Relaxed structures from a DFT study of interstitial H near the interface of SiO2 on Si(111)

They can include metastable forms and reference structures, such as a clean host or a free molecule. Learned potentials proposed many of the starting structures, and made any amorphous part.

A periodic cell (H7O85Si182, charge -1), relaxed in r2SCAN:
274
Lattice="11.5491 0 0 0 13.3358 0 -0.2515 0.7446 30.4363" pbc="T T T"
Si 9.532 3.621 0.571
Si 7.618 0.178 0.674
Si 11.43 0.272 0.697
Si 0.014 6.904 0.717
Si 3.74 6.924 0.719
Si 1.838 10.273 0.716
Si 5.583 10.334 0.687
Si 9.567 10.255 0.667
Si 3.769 0.377 0.803
Si 1.931 3.439 0.752
Si 5.659 3.595 0.812
Si 7.597 6.855 0.834
Si 7.57 9.168 1.345
Si 7.633 2.454 1.385
Si 1.837 12.512 1.447
Si 11.439 2.496 1.452
Si 1.878 5.715 1.469
Si 9.594 5.811 1.472
Si 3.736 9.143 1.513
Si 11.476 9.136 1.483
Si 5.667 12.518 1.515
Si 9.543 12.459 1.498
Si 5.645 5.814 1.573
Si 3.807 2.498 1.754
Si 7.64 2.473 3.778
Si 11.463 2.492 3.825
Si 1.865 5.776 3.837
Si 9.579 5.81 3.829
Si 11.471 9.144 3.836
Si 7.608 9.163 3.751
Si 1.842 12.499 3.816
Si 9.548 12.478 3.844
Si 5.678 5.823 3.904
Si 3.766 9.15 3.859
Si 5.69 12.501 3.864
Si 3.788 2.491 4.043
Si 9.546 1.37 4.616
Si 7.636 4.7 4.592
Si 11.481 4.7 4.642
Si 1.842 8.014 4.612
Si 9.528 8.046 4.593
Si 5.705 8.059 4.628
Si 3.759 11.384 4.627
Si 7.617 11.367 4.611
Si 11.475 11.373 4.615
Si 1.821 1.366 4.662
Si 5.74 1.371 4.676
Si 3.771 4.725 4.725
Si 1.836 1.368 7.017
Si 5.733 1.372 7.019
Si 9.553 1.377 6.976
Si 7.643 4.713 6.953
Si 11.486 4.711 6.991
Si 1.856 8.03 6.968
Si 9.546 8.048 6.967
Si 5.715 8.058 6.984
Si 3.777 11.386 6.981
Si 7.634 11.375 6.974
Si 11.477 11.38 6.967
Si 3.782 4.722 7.052
Si 1.847 10.26 7.733
Si 3.783 0.271 7.784
Si 7.645 0.255 7.791
Si 11.459 0.254 7.79
Si 1.849 3.598 7.792
Si 5.73 3.605 7.768
Si 9.554 3.601 7.754
Si 3.787 6.949 7.787
Si 7.628 6.933 7.772
Si 11.475 6.937 7.767
Si 5.705 10.278 7.766
Si 9.558 10.269 7.766
Si 3.792 0.276 10.149
Si 7.645 0.269 10.147
Si 11.463 0.258 10.148
Si 1.86 3.606 10.138
Si 5.747 3.611 10.112
Si 9.562 3.613 10.102
Si -0.056 6.941 10.13
Si 3.798 6.942 10.136
Si 7.636 6.941 10.139
Si 1.853 10.263 10.077
Si 5.717 10.279 10.117
Si 9.571 10.28 10.129
Si -0.08 2.495 10.894
Si 3.813 2.527 10.886
Si 7.661 2.499 10.925
Si 1.874 5.829 10.924
Si 5.712 5.814 10.933
Si 9.564 5.828 10.906
Si -0.054 9.164 10.916
Si 3.774 9.175 10.871
Si 7.645 9.177 10.907
Si 1.853 12.472 10.882
Si 5.719 12.49 10.929
Si 9.54 12.489 10.97
Si -0.07 2.502 13.238
Si 3.837 2.556 13.23
Si 3.778 9.177 13.206
Si 1.853 12.462 13.228
Si 7.682 2.528 13.285
Si 1.895 5.828 13.286
Si 5.719 5.811 13.296
Si 9.578 5.837 13.258
Si -0.042 9.164 13.278
Si 7.658 9.18 13.261
Si 5.726 12.488 13.29
Si 9.521 12.5 13.343
Si 1.904 1.389 13.836
Si 5.701 8.069 13.927
Si 5.74 1.405 13.989
Si -0.044 4.72 14.032
Si 9.577 8.056 14.041
Si 3.783 11.374 14.036
Si 9.581 1.403 14.127
Si 7.669 4.747 14.104
Si 1.896 8.051 14.064
Si -0.093 11.389 14.065
Si 3.793 4.737 14.187
Si 7.607 11.36 14.187
Si 1.95 1.37 16.119
Si 5.76 8.044 16.226
Si 5.744 1.416 16.314
Si -0.018 4.729 16.378
Si 1.952 8.031 16.428
Si 9.587 8.009 16.383
Si -0.136 11.379 16.424
Si 3.771 11.358 16.387
Si 9.614 1.426 16.518
Si 7.69 4.821 16.469
Si 3.803 4.726 16.629
Si 7.568 11.322 16.61
Si 0.087 13.639 17.042
Si 3.824 13.609 17.015
Si 1.824 3.476 17.138
Si -0.007 6.954 17.149
Si 1.801 10.277 17.107
Si 5.812 3.61 17.181
Si 7.618 13.636 17.161
Si 9.614 3.698 17.263
Si 3.946 7.028 17.289
Si 7.603 7.088 17.284
Si 5.575 10.13 17.27
Si 9.533 10.172 17.273
H 3.788 13.674 18.496
O 0.558 0.461 18.629
O 1.529 3.016 18.717
O 1.667 10.309 18.742
O 7.404 0.511 18.791
O 5.97 3.509 18.815
O 7.351 7.479 18.776
O 9.796 3.864 18.91
O 4.228 7.347 18.901
O 5.218 9.839 18.873
O 9.593 9.939 18.916
Si 1.181 1.657 19.526
Si 0.149 6.815 19.487
H 1.208 5.839 19.844
Si 4.606 8.65 19.823
O 7.961 11.623 20.047
O 7.804 5.036 20.094
O 10.263 6.244 20.073
O 0.595 8.275 20.105
Si 1.656 9.516 20.145
Si 8.01 13.228 20.14
Si 6.473 4.111 20.22
Si 9.412 4.855 20.152
O 2.511 1.119 20.27
Si 8.925 10.348 20.328
O 9.528 13.73 20.324
O 3.174 9.087 20.476
O 0.077 1.933 20.671
O 5.166 4.869 20.863
H 6.856 3.002 21.096
O 5.561 8.445 21.134
O 8.056 9.242 21.101
O 1.184 10.596 21.254
O 10.099 10.754 21.349
Si 10.638 0.869 21.387
O 7.182 13.73 21.407
O 4.749 1.396 21.537
O 9.785 4.16 21.568
Si 3.151 1.493 21.691
O -0.083 12.906 21.874
Si 6.753 9.081 22.031
Si -0.077 11.288 21.969
O 2.716 2.997 22.13
Si 5.994 0.812 22.374
Si 5.087 5.297 22.416
O 9.989 1.727 22.608
O 1.389 6.931 22.574
O 6.573 5.879 22.684
O 6.319 10.509 22.678
Si 10.325 3.312 22.819
O 3.898 6.342 22.793
O 2.623 13.811 22.846
H 0.615 7.378 22.92
O 0.35 3.468 23.036
O 5.487 12.881 23.208
O 6.547 1.885 23.439
O 4.987 4.009 23.398
O 7.146 8.241 23.381
Si 1.883 3.413 23.465
O -0.02 10.863 23.522
Si 2.49 6.355 23.612
Si 5.997 11.52 23.88
Si 7.01 6.75 23.96
O 2.258 4.835 24.072
O 9.697 3.864 24.195
Si 5.967 3.105 24.297
Si 2.212 0.733 24.396
O 2.217 2.332 24.629
O 8.398 6.182 24.598
O 0.699 13.592 24.655
O 4.78 11.05 24.831
O 7.225 3.893 24.905
Si 0.677 10.598 24.939
O 7.277 11.797 24.857
H 9.799 13.11 24.867
O 5.787 6.557 25.032
O 2.361 7.163 25.021
O 2.255 10.907 24.953
Si 8.632 4.643 25.094
O 0.553 9.033 25.277
O 3.256 13.28 25.351
O 5.084 2.6 25.55
Si 3.502 11.693 25.585
Si 11.053 13.065 25.613
O -0.056 11.547 26.026
Si 1.444 7.956 26.086
Si 7.483 12.021 26.449
O 9.089 4.626 26.647
Si 5.706 6.247 26.62
O 7.436 13.591 26.84
O 0.313 7.149 26.949
O 8.889 11.35 26.905
O 10.914 13.968 26.937
Si 5.092 3.205 27.046
O 5.746 4.688 27.03
O 7.018 7.002 27.147
O 4.345 6.817 27.245
O 2.44 8.61 27.188
O 3.714 11.478 27.183
O 6.322 11.287 27.268
O 3.611 3.298 27.646
O 10.948 3.145 27.832
O 10.588 9.392 27.766
O 1.551 1.723 27.921
O 8.515 2.381 27.863
Si 9.432 3.696 27.923
Si 7.31 1.345 28.029
Si -0.051 1.634 28.044
O 5.941 2.19 27.966
Si 3.74 8.094 28.006
O 4.861 9.249 28.02
Si 4.972 10.859 28
O 9.444 7.063 28.091
Si 10.878 7.808 28.061
Si 9.266 10.292 28.069
O 8.028 9.246 28.207
Si 7.94 7.633 28.274
Si 2.652 2.591 28.72
O 9.229 4.445 29.348
O 11.069 1.048 29.488
O -0.006 7.646 29.518
O 3.367 7.678 29.512
O 9.438 11.099 29.456
O 5.028 11.371 29.523
O 7.38 13.977 29.478
O 3.483 1.535 29.634
O 1.932 3.764 29.597
O 7.248 7.239 29.664
H 1.604 10.982 29.659
H 5.235 4.373 29.769

A periodic cell (H7O85Si182, charge -1), relaxed in r2SCAN:
274
Lattice="11.5491 0 0 0 13.3358 0 -0.2515 0.7446 30.4363" pbc="T T T"
Si 9.52 3.626 0.533
Si 7.608 0.194 0.657
Si 11.412 0.27 0.687
Si 1.924 3.436 0.746
Si 0.003 6.9 0.71
Si 3.738 6.929 0.719
Si 1.834 10.265 0.712
Si 5.582 10.342 0.683
Si 9.553 10.255 0.67
Si 3.759 0.373 0.79
Si 5.652 3.589 0.807
Si 7.582 6.856 0.831
Si 7.632 2.459 1.381
Si 11.426 2.497 1.433
Si 7.561 9.165 1.351
Si 1.827 12.507 1.436
Si 1.874 5.714 1.461
Si 9.582 5.806 1.457
Si 3.736 9.145 1.514
Si 11.469 9.131 1.476
Si 5.663 12.521 1.513
Si 9.529 12.458 1.495
Si 5.637 5.805 1.574
Si 3.8 2.491 1.747
Si 7.646 2.457 3.777
Si 11.464 2.476 3.812
Si 1.869 5.759 3.833
Si 9.579 5.789 3.818
Si 7.611 9.145 3.755
Si 11.475 9.124 3.832
Si 1.845 12.477 3.812
Si 9.552 12.46 3.848
Si 5.681 5.802 3.905
Si 3.773 9.133 3.862
Si 5.694 12.484 3.867
Si 3.792 2.47 4.037
Si 9.553 1.353 4.615
Si 7.641 4.68 4.594
Si 11.484 4.681 4.635
Si 1.848 7.995 4.614
Si 5.711 8.037 4.631
Si 9.533 8.023 4.589
Si 7.622 11.346 4.616
Si 11.482 11.347 4.623
Si 3.762 11.362 4.637
Si 1.823 1.345 4.652
Si 5.746 1.354 4.677
Si 3.775 4.703 4.722
Si 1.848 1.333 7.009
Si 5.746 1.342 7.022
Si 9.569 1.347 6.978
Si -0.052 4.68 6.988
Si 7.657 4.681 6.957
Si 1.869 7.994 6.976
Si 5.73 8.023 6.988
Si 9.558 8.012 6.964
Si -0.054 11.335 6.984
Si 3.788 11.345 7.001
Si 7.649 11.339 6.981
Si 3.797 4.689 7.051
Si 3.796 0.235 7.783
Si 7.661 0.222 7.786
Si 11.475 0.215 7.787
Si 1.862 3.562 7.781
Si 5.745 3.575 7.776
Si 9.569 3.571 7.763
Si -0.064 6.903 7.771
Si 3.805 6.914 7.791
Si 7.644 6.897 7.778
Si 1.864 10.211 7.777
Si 5.726 10.237 7.781
Si 9.57 10.226 7.779
Si 1.881 3.56 10.125
Si 5.769 3.572 10.125
Si 9.586 3.573 10.117
Si -0.043 6.894 10.137
Si 3.829 6.893 10.141
Si 7.66 6.893 10.148
Si 1.882 10.186 10.139
Si 5.753 10.221 10.138
Si 9.589 10.218 10.148
Si -0.061 13.54 10.142
Si 3.812 13.562 10.147
Si 7.67 13.558 10.14
Si -0.053 2.442 10.886
Si 7.684 2.449 10.921
Si 3.831 2.48 10.878
Si 1.895 5.783 10.907
Si 9.584 5.788 10.937
Si 3.834 9.105 10.925
Si 1.876 12.413 10.883
Si 5.747 12.44 10.919
Si 5.741 5.775 10.959
Si -0.054 9.096 10.972
Si 7.674 9.11 10.957
Si 9.565 12.435 10.959
Si -0.031 2.44 13.226
Si 3.855 2.507 13.219
Si 1.883 12.386 13.225
Si 7.71 2.454 13.28
Si 1.92 5.784 13.261
Si 5.758 5.77 13.332
Si 9.603 5.789 13.301
Si 3.88 9.08 13.274
Si 7.698 9.088 13.33
Si 5.761 12.43 13.273
Si 9.554 12.435 13.326
Si -0.057 9.073 13.354
Si 1.938 1.314 13.825
Si 5.754 1.348 13.967
Si -0.006 4.661 14.014
Si 1.939 8.004 14.042
Si 3.83 11.304 14.01
Si 9.623 1.334 14.1
Si 7.699 4.664 14.103
Si 5.799 7.976 14.143
Si -0.071 11.319 14.067
Si 3.809 4.699 14.162
Si 9.568 7.958 14.241
Si 7.644 11.298 14.171
Si 2 1.275 16.105
Si 5.746 1.321 16.286
Si 3.839 11.254 16.346
Si 0.046 4.664 16.351
Si 2.016 7.981 16.38
Si -0.11 11.277 16.422
Si 9.69 1.302 16.479
Si 7.746 4.552 16.458
Si 6.022 7.846 16.499
Si 3.821 4.72 16.585
Si 7.61 11.264 16.579
Si 9.541 7.83 16.671
Si 0.144 13.531 17.034
Si 3.861 13.491 17.007
Si 1.89 3.407 17.088
Si 1.857 10.221 17.051
Si 7.655 13.58 17.092
Si 5.749 3.502 17.151
Si 9.726 3.54 17.227
Si 0.103 6.889 17.155
Si 3.993 7.049 17.316
Si 5.653 10.041 17.261
Si 9.54 10.099 17.323
Si 7.806 6.427 17.867
H 3.822 13.565 18.488
O 0.6 13.748 18.617
O 7.403 0.504 18.704
O 1.602 2.971 18.672
O 1.783 10.37 18.683
O 5.696 3.53 18.81
O 9.924 3.725 18.875
O 6.473 6.079 18.891
O 4.082 7.529 18.927
O 5.335 9.872 18.902
O 9.538 10.048 18.988
O 8.901 6.084 19.169
Si 0.736 6.787 19.406
Si 1.223 1.627 19.487
H 2.068 6.161 19.533
Si 6.12 4.766 19.787
Si 9.873 5.009 19.896
Si 4.57 8.781 19.856
O 0.803 8.311 20.032
Si 1.711 9.655 20.12
Si 7.999 13.334 20.094
O 11.26 5.8 20.203
O 7.887 11.727 20.172
O 9.543 13.77 20.216
O 2.533 1.09 20.267
Si 8.867 10.459 20.395
O 0.108 1.961 20.604
H 7.253 4.291 20.586
O 3.236 9.363 20.571
O 4.88 5.084 20.81
O 5.548 8.457 21.128
O 7.982 9.293 21.074
O 1.082 10.738 21.136
O 7.199 0.684 21.288
Si 10.603 0.963 21.307
O 9.561 4.372 21.384
O 4.73 1.542 21.549
O 10.016 10.818 21.453
Si 3.13 1.558 21.68
O -0.177 13.003 21.901
Si 6.696 9.149 22.045
Si -0.126 11.384 21.97
O 2.612 3.05 22.057
Si 6.026 0.984 22.315
O 9.894 1.907 22.424
Si 4.991 5.428 22.379
Si 10.184 3.506 22.609
O 6.5 5.986 22.617
O 1.401 7.133 22.55
O 6.238 10.573 22.67
O 0.217 3.699 22.804
H 0.484 7.283 22.785
O 3.862 6.493 22.855
O 2.62 13.886 22.855
O 5.611 13.013 23.132
Si 1.718 3.524 23.329
O 4.926 4.113 23.328
O 6.571 2.065 23.372
O 7.098 8.32 23.391
O 0.044 10.922 23.498
Si 2.424 6.461 23.605
Si 5.991 11.638 23.85
Si 6.952 6.813 23.928
O 9.577 3.98 24.027
O 2.144 4.924 23.959
Si 5.917 3.236 24.244
Si 2.104 0.841 24.368
O 1.969 2.446 24.524
O 8.351 6.272 24.56
O 0.615 13.624 24.61
O 4.738 11.282 24.798
O 7.279 11.822 24.836
O 7.148 4.024 24.909
Si 0.675 10.662 24.945
H 9.724 13.146 24.862
Si 8.589 4.726 25.033
O 5.747 6.596 25.013
O 2.244 11.002 25.013
O 2.303 7.188 25.054
O 0.538 9.101 25.286
O 3.144 13.44 25.378
O 5.016 2.688 25.47
Si 3.464 11.861 25.601
Si 10.987 13.103 25.593
O -0.113 11.592 26.008
Si 1.389 8.001 26.099
Si 7.471 12.041 26.431
O 9.119 4.653 26.566
Si 5.659 6.283 26.6
O 7.427 13.61 26.822
O 10.864 0.67 26.918
O 0.248 7.178 26.928
O 8.868 11.365 26.902
Si 5.037 3.232 26.993
O 5.664 4.726 27.023
O 6.983 7.011 27.138
O 4.307 6.882 27.216
O 2.368 8.639 27.225
O 6.305 11.305 27.241
O 3.719 11.624 27.19
O 3.56 3.281 27.607
O 8.465 2.44 27.789
O 10.922 3.163 27.826
O 10.553 9.409 27.782
O 1.513 1.714 27.931
O 5.897 2.199 27.881
Si 9.411 3.733 27.87
Si 7.282 1.385 27.987
Si -0.09 1.648 28.04
Si 3.698 8.14 28.001
O 4.788 9.321 27.983
Si 4.949 10.925 27.987
O 9.401 7.079 28.097
Si 10.835 7.823 28.063
Si 9.229 10.307 28.071
O 7.987 9.263 28.196
Si 7.897 7.65 28.268
Si 2.629 2.583 28.709
O 9.196 4.465 29.307
O 11.021 1.053 29.479
O -0.029 7.639 29.509
O 3.379 7.701 29.512
O 9.396 11.112 29.458
O 5.041 11.4 29.52
O 7.361 14.047 29.452
O 3.474 1.533 29.62
O 1.928 3.763 29.591
O 7.205 7.258 29.658
H 1.607 10.966 29.656
H 5.234 4.36 29.763

A periodic cell (H7O85Si182, charge +1), relaxed in r2SCAN:
274
Lattice="11.5491 0 0 0 13.3358 0 -0.2515 0.7446 30.4363" pbc="T T T"
Si 9.532 3.618 0.58
Si 7.604 0.19 0.651
Si 11.437 0.278 0.686
Si 1.942 3.45 0.743
Si 0.019 6.897 0.725
Si 3.753 6.914 0.713
Si 1.844 10.271 0.702
Si 5.6 10.334 0.684
Si 9.581 10.259 0.66
Si 3.773 0.385 0.775
Si 5.663 3.588 0.811
Si 7.597 6.844 0.806
Si 7.582 9.159 1.326
Si 7.634 2.452 1.392
Si 11.449 2.499 1.443
Si 1.844 12.514 1.427
Si 1.887 5.717 1.474
Si 9.592 5.809 1.468
Si 3.745 9.141 1.491
Si 11.483 9.134 1.477
Si 5.663 12.52 1.506
Si 9.538 12.467 1.47
Si 5.652 5.806 1.569
Si 3.808 2.495 1.748
Si 7.609 9.152 3.736
Si 7.636 2.466 3.784
Si 11.464 2.489 3.819
Si 1.866 5.773 3.84
Si 9.574 5.805 3.828
Si 3.767 9.144 3.843
Si 11.47 9.14 3.83
Si 1.842 12.495 3.804
Si 9.542 12.477 3.826
Si 5.679 5.817 3.903
Si 5.683 12.495 3.859
Si 3.784 2.484 4.038
Si 9.546 1.364 4.608
Si 7.634 4.693 4.593
Si 11.479 4.695 4.636
Si 1.843 8.014 4.602
Si 9.526 8.041 4.587
Si 5.704 8.055 4.619
Si 3.753 11.375 4.623
Si 7.613 11.357 4.593
Si 11.471 11.37 4.603
Si 1.818 1.359 4.656
Si 5.734 1.363 4.673
Si 3.77 4.718 4.719
Si 1.828 1.358 7.015
Si 5.722 1.36 7.017
Si 9.547 1.366 6.972
Si 3.774 4.712 7.048
Si 7.635 4.704 6.956
Si 11.479 4.702 6.988
Si 1.848 8.026 6.959
Si 9.539 8.04 6.962
Si 5.705 8.051 6.98
Si 3.763 11.373 6.986
Si 7.625 11.358 6.96
Si 11.468 11.371 6.964
Si 1.832 10.248 7.747
Si 7.636 0.236 7.771
Si 11.45 0.244 7.788
Si 3.773 0.259 7.783
Si 1.841 3.587 7.788
Si 5.719 3.594 7.763
Si 9.547 3.591 7.75
Si 3.773 6.941 7.775
Si 7.619 6.926 7.765
Si 11.471 6.931 7.754
Si 5.696 10.269 7.769
Si 9.548 10.259 7.764
Si 1.847 3.592 10.137
Si 5.729 3.594 10.109
Si 9.551 3.598 10.101
Si -0.063 6.933 10.117
Si 3.774 6.932 10.125
Si 7.622 6.932 10.135
Si 1.828 10.244 10.103
Si 5.701 10.268 10.129
Si 9.554 10.267 10.133
Si 7.631 13.574 10.124
Si 11.449 13.582 10.149
Si 3.776 0.262 10.151
Si 3.797 2.512 10.891
Si 7.644 2.462 10.886
Si 11.456 2.483 10.896
Si 1.856 5.813 10.925
Si 5.687 5.807 10.907
Si 9.561 5.825 10.883
Si -0.089 9.14 10.945
Si 3.76 9.156 10.882
Si 7.63 9.163 10.916
Si 1.836 12.459 10.888
Si 5.704 12.482 10.938
Si 9.526 12.477 10.97
Si -0.085 2.487 13.243
Si 3.815 2.538 13.24
Si 7.662 2.457 13.236
Si 9.581 5.831 13.232
Si 3.755 9.156 13.224
Si 1.832 12.445 13.235
Si 1.869 5.811 13.295
Si 5.681 5.798 13.267
Si -0.097 9.134 13.324
Si 7.638 9.17 13.279
Si 5.704 12.485 13.306
Si 9.505 12.488 13.348
Si 1.884 1.371 13.853
Si 7.656 4.695 13.919
Si 5.69 8.047 13.942
Si 5.715 1.403 14.028
Si 3.765 11.358 14.038
Si 9.569 1.391 14.134
Si -0.069 4.7 14.052
Si 1.862 8.033 14.067
Si 9.511 8.013 14.124
Si -0.116 11.372 14.075
Si 3.77 4.723 14.19
Si 7.589 11.356 14.194
Si 1.926 1.352 16.138
Si 7.68 4.673 16.231
Si 5.678 8.055 16.257
Si 5.716 1.409 16.374
Si -0.04 4.714 16.412
Si 1.875 8.042 16.426
Si 3.74 11.349 16.388
Si 11.384 11.371 16.434
Si 9.598 1.42 16.536
Si 9.478 7.96 16.52
Si 3.776 4.729 16.644
Si 7.55 11.335 16.618
Si 3.795 13.59 17.048
Si 7.448 6.813 17.121
Si 1.77 10.281 17.124
Si 0.065 13.632 17.082
Si 1.809 3.459 17.164
Si 5.811 3.637 17.164
Si -0.052 6.935 17.194
Si 7.607 13.645 17.187
Si 9.569 3.699 17.268
Si 3.85 7.046 17.306
Si 5.561 10.161 17.286
Si 9.5 10.175 17.303
H 3.756 13.622 18.528
O 0.545 0.46 18.667
O 1.521 3.014 18.749
O 6.928 6.489 18.701
O 7.424 0.535 18.817
O 6.21 3.877 18.788
O 1.666 10.309 18.763
O 9.541 3.975 18.929
O 4.156 7.414 18.921
O 5.263 9.836 18.907
O 9.582 9.956 18.955
Si 0.178 6.828 19.52
Si 1.201 1.645 19.554
Si 6.538 5.215 19.618
H 1.211 5.83 19.886
Si 4.555 8.705 19.852
O 10.274 6.284 20.125
O 0.623 8.278 20.15
O 7.985 11.671 20.102
Si 1.642 9.553 20.178
Si 8.046 13.279 20.166
O 2.543 1.106 20.273
Si 9.491 4.871 20.271
Si 8.933 10.39 20.365
O 9.562 13.783 20.352
O 3.17 9.165 20.547
O 7.869 5.105 20.618
O 0.128 1.937 20.726
O 5.298 5.384 20.675
O 8.017 9.234 21.032
O 5.569 8.431 21.126
O 1.154 10.618 21.281
Si 10.671 0.883 21.433
O 10.076 10.731 21.431
O 7.234 13.805 21.428
O 4.789 1.403 21.531
O 9.998 4.147 21.599
Si 3.189 1.474 21.694
H 7.372 5.677 21.888
O -0.091 12.901 21.916
Si 6.739 9.144 22.014
Si -0.093 11.29 22.033
O 2.762 2.983 22.131
Si 5.115 5.45 22.27
Si 6.032 0.851 22.389
O 6.708 5.982 22.636
O 1.426 6.834 22.584
O 6.317 10.568 22.63
O 10.06 1.743 22.674
O 3.988 6.46 22.8
O 2.665 13.795 22.849
Si 10.444 3.307 22.9
H 0.718 7.399 22.902
O 5.139 4.074 23.076
O 0.448 3.493 23.174
O 5.55 12.933 23.25
O 6.589 1.96 23.413
O 7.167 8.312 23.373
Si 2.002 3.403 23.507
Si 2.561 6.364 23.636
O -0.016 10.861 23.574
Si 6.034 11.547 23.886
Si 7.116 6.86 24.03
O 2.482 4.82 24.059
Si 5.996 3.229 24.174
O 9.74 3.906 24.213
Si 2.271 0.714 24.409
O 8.506 6.256 24.573
O 2.328 2.311 24.65
O 0.752 13.601 24.665
O 7.238 4.047 24.772
O 4.815 11.037 24.804
O 7.33 11.76 24.842
O 2.295 10.893 24.941
H 9.862 13.078 24.865
O 5.851 6.538 24.978
O 2.389 7.171 25.024
Si 0.714 10.599 24.98
Si 8.675 4.693 25.097
O 0.583 9.031 25.294
O 5.016 2.856 25.387
O 3.318 13.258 25.352
Si 3.544 11.668 25.586
Si 11.106 13.072 25.631
Si 1.469 7.955 26.108
O 0.019 11.567 26.071
Si 7.538 11.989 26.44
Si 5.752 6.27 26.606
O 9.058 4.652 26.653
O 7.509 13.558 26.819
O 10.938 0.668 26.925
O 8.942 11.31 26.882
Si 5.089 3.262 26.957
O 5.815 4.718 27.022
O 0.343 7.132 26.953
O 7.057 7.068 27.079
O 4.377 6.84 27.179
O 2.472 8.609 27.197
O 6.361 11.262 27.242
O 3.758 11.445 27.175
O 3.632 3.343 27.608
O 5.925 2.141 27.741
O 8.493 2.401 27.829
O 10.936 3.172 27.811
O 10.629 9.375 27.775
O 1.568 1.781 27.894
Si 9.418 3.706 27.929
Si 7.305 1.342 27.97
Si -0.031 1.672 28.036
Si 3.775 8.087 28.008
O 4.902 9.234 28.033
Si 5.02 10.844 28.002
O 9.461 7.054 28.068
Si 10.903 7.789 28.069
Si 9.314 10.284 28.078
O 8.069 9.249 28.233
Si 7.966 7.639 28.267
Si 2.68 2.635 28.699
O 9.211 4.445 29.351
O 9.475 11.116 29.447
O 7.309 14.035 29.444
O 11.091 1.08 29.474
O 0.007 7.612 29.524
O 3.411 7.626 29.497
O 5.077 11.376 29.512
O 3.509 1.571 29.607
O 1.963 3.804 29.58
O 7.245 7.212 29.629
H 1.601 10.976 29.645
H 5.249 4.352 29.765
